Calculated properties

Crystal	Space group	Case	Method	Result
C5Bi4	R3c	-	r²SCAN+D3(BJ)	average DOS within approximately ±0.4 eV of the Fermi level 0.204 states/eV per atom
PtSnS2TeSe	C2/m, no. 12	uniaxial [010] strain of +1.2%	HSE06+D3(BJ)	theoretical smallest direct gap 1.135 eV